Computed values

r2SCAN+rVV10 gives the etch step (*Si)2(*SiF)SiF + MeOH(g) → (*Si)2(*SiF)Si(OCH3) + HF(g) (MeOH replacing F) on fluorine-passivated Si(100)-2×1 surface with one fluorine atom on each dimer atom (A_cell = 1.18 nm²) (remark: its k-points omit Γ, so the gap may be too wide) a position of the slab's lowest empty electronic level after the step and loss of any gaseous product (vacuum level set to zero) of -4.83 eV.
HSE06-D3(BJ)//r2SCAN+rVV10 gives the etch step (*Ge)(*GeH)2GeH + MeOH(g) → (*Ge)(*GeH)2Ge(OCH3) + H2(g) (MeOH replacing H) on Ge(110), with one H on each top Ge atom (1.36 nm² cell) (remark: its k-points omit Γ, so the gap may be too wide) a position of the slab's lowest empty electronic level after the step and loss of any gaseous product (vacuum level set to zero) of -2.54 eV.